DFT results

| Formula | Space group | System | Method | Result |
|---|---|---|---|---|
| AgCuSn | I4/mmm | - | r2SCAN meta-GGA | a 4.184 Å; c 12.63 Å; volumetric mass density 8.714 g/cm3; average nearest-neighbor distance ⟨dNN⟩ 2.712 Å |
| Ba₂Mn₂Rh₂As₃P | C2 | 4.5 GPa | r2SCAN meta-GGA | a 5.648 Å; unit cell dimension b 12.18 Å; c 5.652 Å; volumetric mass density 7.230 g/cm3; average nearest-neighbor distance ⟨dNN⟩ 2.501 Å; shortest center-to-vertex distance in the Rh coordination polyhedron 2.250 Å |
| anhydrous copper nitroprusside (FeCuC₅N₆O) | - | - | r2SCAN meta-GGA | a 7.085 Å; c 10.89 Å; volumetric mass density 1.697 g/cm3; average nearest-neighbor distance ⟨dNN⟩ 1.250 Å |
| B₄BiAsSb₂ | Amm2 | (001) plane strained biaxially by +0.8% | HSE06 hybrid DFT | a 3.689 Å; unit cell dimension b 7.386 Å; c 10.30 Å; volumetric mass density 6.753 g/cm3; average nearest-neighbor distance ⟨dNN⟩ 2.184 Å; shortest center-to-vertex distance in the As coordination polyhedron 2.122 Å |